First-principles data

In the lab, ZnS (phase not stated) shows a band gap of 3.6 eV (300 K). When 15R-zinc sulfide is calculated with DFT-HSE06, the calculated energy band gap is 3.43 eV. When Tl₂InAlP₄ in I4̄, #82 is calculated with DFT-HSE06, the calculated energy band gap is 1.12 eV. When SnSi₉ in I4̄, #82 (start: r²SCAN) is calculated with GW (G0W0@r2SCAN), the calculated energy band gap is 1.24 eV. We ran DFT-r2SCAN on AuSbTeO₆ in C2, #5 and found that its calculated energy band gap is 0.69 eV. When RbNbSe₂ in P6₃/mmc, #194 is calculated with r2SCAN+rVV10, the calculated energy band gap is 0.89 eV. We ran G0W0 with spin-orbit coupling on BiSbO₂S in C2/m, #12 and found that its calculated energy band gap is 2.33 eV. We ran DFT-r2SCAN on Sc₇SiS₅ in Cmcm, #63 and found that its calculated energy band gap is 0.00 eV. We ran DFT-HSE06 on SiCl2 in Pnma and found that its calculated energy band gap is 2.77 eV. When KLaVO4 in P4/nmm is calculated with DFT-HSE06, the calculated energy band gap is 2.94 eV. We ran DFT-HSE06 on NiAlF₇ in P2₁, #4 and found that its calculated energy band gap is 2.24 eV. When HgGa2O4 in Fd-3m is calculated with HSEsol, the calculated energy band gap is 2.24 eV. When Li₄Al₃Sb₂Te₂I₃ in I4̄m2, #119 is calculated with DFT-HSE06, the calculated energy band gap is 2.15 eV. We ran DFT-HSE06 on In3AlF6 in Immm and found that its calculated energy band gap is 3.52 eV. When Y₂CdGa₃Ge in P2₁/m, #11 is calculated with DFT-r2SCAN, the calculated energy band gap is 0.00 eV. Experiment gives Se0.5Te0.5 (alloy, P3121) an optical gap of 0.75 eV (approximate, nominal composition, optical absorption). We ran G0W0 with spin-orbit coupling on TeSe in P3₁21, #152 and found that its calculated energy band gap is 0.91 eV. We ran DFT-r2SCAN on YCu₇O₁₂ in Im3̄, #204 and found that its calculated energy band gap is 0.45 eV. Measurements on NbS2 (phase not stated) find a band gap of 0 eV (a metal, no gap). We ran r2SCAN+D4 on 3R-niobium disulfide and found that its calculated energy band gap is 0.21 eV. We ran DFT-HSE06 on PbSi₉O₂₀ in I4̄, #82 and found that its calculated energy band gap is 4.47 eV. We ran DFT-r2SCAN on LaPd₇ in P6₃/mmc, #194 and found that its calculated energy band gap is 0.00 eV. Experimentally, LiGaO2 (orthorhombic, Pna21) has a band gap of 5.6 eV. We ran DFT-HSE06 on α-lithium gallate and found that its calculated energy band gap is 5.92 eV. We ran DFT-HSE06 on CsMg4P3 in P4/mmm and found that its calculated energy band gap is 2.02 eV. When Fe₂PtB₂ in Cmmm, #65 is calculated with DFT-r2SCAN, the calculated energy band gap is 0.00 eV. We ran r2SCAN+U on KCa₃CeV₃O₁₃ in P1̄, #2 and found that its calculated energy band gap is 2.23 eV. When La7Cu8GaO16 in P-1 is calculated with r2SCANh, the calculated energy band gap is 2.96 eV.